According to PBEsol+SOC, gamma-manganese monosulfide (pressure: 0.5 GPa) (remark: not the ground state) has a net spin moment of 2.43 μB per atom. According to DFT (PBEsol), cubic ZrIrCo4 intermetallic in F-43m, No. 216 has a net spin moment of 1.00 μB per atom.